YKF₄ [P4/mmm, tetragonal] was studied in GW (G0W0@r2SCAN), where its calculated direct gap Eg,dir equals 10.67 eV. TiOsTe [F-43m] was studied in r2SCAN+rVV10, where its calculated direct gap Eg,dir equals 0.906 eV. CaBi2TiO6 [R3] (at 6 GPa) was studied in r2SCAN, where its calculated direct gap Eg,dir equals 3.329 eV. BeSrSbH [P3m1, trigonal] was studied in r2SCAN+rVV10, where its calculated direct gap Eg,dir equals 2.378 eV.